DFT results

crystal & space group & theory & result \\
\hline
CsLiAu2Cl6 & I-4m2 & SevenNet-0 (machine-learned potential) & frequency of the lowest Γ-point optical mode (negative values denote imaginary frequencies) -188.0 cm⁻¹ \\
trigonal Ta2Si3C5 & P3m1, trigonal & GGA-PBE & density 6.961 g/cc; average nearest-neighbor distance 1.962 Å; unit-cell parameter a 3.209 Å; c-axis lattice parameter 13.54 Å; Ta-site bond length averaged over the 4 nearest neighbours 2.074 Å \\